## orthorhombic BaS3Th (Pnma, #62)
r2SCAN results
density: 5.61 g/cc
formation energy ΔE_cp relative to the most competing phases: 20 meV atom⁻¹
cohesive energy E_c: 5.76 eV atom⁻¹

## double perovskite BYNO
r2SCAN results
density: 6.06 g/cc
formation energy ΔE_cp relative to the most competing phases: -68 meV atom⁻¹
cohesive energy E_c: 6.56 eV atom⁻¹
observed: density = 6.11 g/cm³